Computed values

| Crystal | Method | Remark | log10 rate constant (cm3 molecule-1 s-1, 100 °C, high-P limit) | log10 rate constant (cm3 molecule-1 s-1, 200 °C, high-P limit) | log10 rate constant (cm3 molecule-1 s-1, 300 °C, high-P limit) | log10 rate constant (cm3 molecule-1 s-1, 400 °C, high-P limit) |
|---|---|---|---|---|---|---|
| homogeneous gas reaction in which Si(OCH3)4 and AlH3 swap ligands to yield SiH(OCH3)3 and AlH2(CH3O) | transition-state theory with Eckart tunneling on PW6B95-D3(BJ)//ωB97X-D3(BJ) | not checked against measurements; overstated, as the saddle lies below the reactants | -9.7 | -10.4 | -10.8 | -11.2 |